DFT results

Calculations on Zr4Nb2SiCN4 (space group Cm) with DFT-LDA (remark: doubtful: it includes the strain energy of another functional's geometry) yield an excess enthalpy over a mechanical mixture of Cm Zr2NbCN2 and Cm Zr2NbSiN2 of 44.26 meV atom⁻¹.